crystal & symmetry & system & method & remark & result \\
\hline
rock salt-type Al$_{0.67}$Sc$_{0.33}$N:Mg,Ti (2.08% Mg, 2.08% Ti, relative to all cations) & - & unstressed, disorder represented by a single Al$_{30}$Sc$_{16}$TiMgN$_{48}$ quasirandom cell & HSE06 on r2SCAN+rVV10 geometries & the same calculation in r2SCAN+rVV10 missed its lab check & energy relative to the wurtzite phase 93.3 meV per formula unit \\
H interstitial in amorphous In-Ga-Zn-O (In:Ga:Zn = 1:4:1) & - & over 32 sampled electron-trap-capable sites, E$_{C}$ − E$_{F}$ = 0 eV & DD-PBE0 & a learned potential made the glass & fraction of sites with thermodynamically stable charge state -1 78 %; fraction of sites with thermodynamically stable charge state +1 22 % \\
amorphous In-Ga-Zn oxide (In:Ga:Zn = 1:2:1) & - & O atom (bonded to 1 In, 1 Ga and 1 Zn; 3.12 Å from the defect) at interstitial H (charge -1; as H on metal; nearest metals Zn at 1.7 Å, In at 2.0 Å, In at 2.6 Å, Zn at 3.0 Å and Ga at 3.1 Å) & HSE06 on r2SCAN geometries & such values missed their lab check; a learned potential made the glass; usually not the lowest form at this charge & oxygen-17 quadrupolar coupling C_Q 3.97 MHz \\
monoclinic HfZrO$_{4}$ & #7 & Ge$_{i}$, ordered phase of the alloy, lowest-energy point on the hopping path & hybrid DFT (HSE06) & a rival form or path lies close; not checked against measurements & defect relaxation volume in charge state +4 at E$_{F}$ = E$_{VBM}$ 23.5 Å3; V$_{rel}$ (q = +4, E$_{F}$ = CBM) 30.5 Å3 \\
reaction Ir(MeCp)(cod)* + H* → Ir(cod)* + MeCpH* on Ir(211) & - & MeCpH: 1-methylcyclopentadiene, cod: 1,5-cyclooctadiene & RPBE//rev-vdW-DF2 & this method puts whole depositions too far uphill & energy of reaction with all species adsorbed separately -1.88 eV \\
bare Mo(110) versus methylated amorphous SiO2 (a model of SiOCH), with 2.8 Si-CH3 and 1.4 OH per nm² & - & initial uptake of bis(ethylcyclopentadienyl)ruthenium after the inhibitor acetylacetone (enol) (100 Pa; a layer with a one-molecule gap in each cell wherever it stays), precursor at 10 Pa & transition-state theory on rev-vdW-DF2//r2SCAN+rVV10 (no better than guessing on published processes) & this method missed its lab check on sticking probabilities; first steps on ideal surfaces, not a film's selectivity; one patch of a glass that a learned potential made; the limits are for a further step that takes 1 s or no time; the slab may have a lower form; this approach missed its lab check on selectivity; uptake on Mo(110) may be too high; uptake on SiOCH may be too high & lower limit of log10 of the uptake-rate ratio Mo(110)/SiOCH at 150 °C 4.7; log10(uptake rate on Mo(110) / uptake rate on SiOCH) at 150 °C, upper limit 7.6 \\
wurtzite AlN with Gd on 33.3% of the cation sites & - & (0001) film at +3% biaxial strain, one quasi-random Al32Gd16N48 cell, lowest unconstrained path found for polarization reversal in 48 formula units & HSE06 on r2SCAN+rVV10 geometries & not checked against measurements & energy barrier to polarisation reversal, ΔE$_{b}$ 25.2 meV per formula unit \\
gas-phase dissociation Ru(acac)(cod) → Ru(acac) + cod & - & acac: acetylacetonato, cod: 1,5-cyclooctadiene & B2GP-PLYP-D3(BJ)//ωB97X-D3(BJ) & not checked against measurements; a ground state's spin is unsure & bond dissociation energy (BDE) at 0 K 4.23 eV \\
an isolated pair of neutral Li and Ba atoms & - & lowest electronic state found, relative to the separate atoms & scalar-relativistic MP2 & not checked against measurements & interatomic potential at 0.9 Å 68.57 eV; interatomic potential at 1 Å 48.38 eV; interatomic potential at 1.1 Å 34.69 eV; interatomic potential at 1.2 Å 24.99 eV; interatomic potential at 1.3 Å 18.02 eV; interatomic potential at 1.4 Å 13.05 eV \\
isolated GaN(10$\bar{1}$0) slab of 6 cation planes built from the P6_3mc wurtzite phase & - & 2×1 supercell, 3 HF adsorbed on each surface per 33 Å² cell & r2SCAN on r2SCAN+rVV10 geometries & not checked against measurements; some molecules are loosely bound and turn easily; sensitive to the arrangement of H & magnitude of the vacuum potential step across the slab 0.00 eV \\
bare TiN(100) & - & C atom (bonded to H and 2 C) of intact adsorbed hexafluoroacetylacetone (enol), coverage 0.86 per nm² & r2SCAN ΔSCF on r2SCAN+rVV10 geometries & not checked against measurements; at best metastable, as a reacted form is lower & core-level C 1s binding-energy shift (relative to C bonded to H and 2 C in gaseous Hhfac, after adding the adsorbate-free surface's work function) -4.21 eV; initial-state part of the C 1s shift (relative to C bonded to H and 2 C in gaseous Hhfac, after adding the adsorbate-free surface's work function) -1.51 eV; final-state (screening) part of the C 1s shift (relative to C bonded to H and 2 C in gaseous Hhfac, after adding the adsorbate-free surface's work function) -2.70 eV \\
aqueous conversion of [Ni(NH3)4(H2O)2]²⁺ (octahedral, triplet) to [Ni(NH3)4]²⁺ (square planar, singlet) & - & H₂O(l) used to balance the equation & ωB97M-V/SMD//B3LYP-D4 with no outer waters & not checked against measurements & ΔG° at 25 °C 52.1 kJ mol⁻¹ \\
freestanding (101)-oriented HfO$_{2}$ thin film 8 cation layers thick, cut from the ferroelectric orthorhombic Pca2_1 phase & - & polar axis c, in-plane lattice relaxed, with areas as cut, with 1 × (OH⁻ added on the positive face and H⁺ added on the negative face) per 36 Å² cell & HSE06 on r2SCAN+rVV10 geometries & not checked against measurements; sensitive to the arrangement of H & vacuum level (VL) offset of the +P face with respect to the −P face 0.08 eV \\
MoPt & Pmma & - & r2SCAN (VASP) & not checked against measurements & ρ₀λ product along a (constant mean free path approximation) 8.84 ×10⁻¹⁶ Ω m²; resistivity–mean free path product for transport along b, constant-λ approximation 7.46 ×10⁻¹⁶ Ω m²; ρ₀λ product along c (constant mean free path approximation) 18.9 ×10⁻¹⁶ Ω m²; direction-averaged ρ₀λ product (constant mean free path approximation) 10.0 ×10⁻¹⁶ Ω m² \\
gaseous TaHCl & - & name: chlorohydridotantalum & ωB97X-D3(BJ) & a ground state's spin is unsure & R_Ta–H 1.811 Å; R_Ta–Cl 2.289 Å; Cl–Ta–H angle 134 deg \\
gas-phase reaction [InPh3]2 → 2 InPh3 & - & - & ωB97M-V//PBE0-D3(BJ) & not checked against measurements & heat of dissociation at 298 K 103.1 kJ mol⁻¹; G(products) − G(reactants) at 298 K and 1 bar 44 kJ mol⁻¹; G(products) − G(reactants) at 500 K and 1 bar 1 kJ mol⁻¹; G(products) − G(reactants) at 700 K and 1 bar -41 kJ mol⁻¹ \\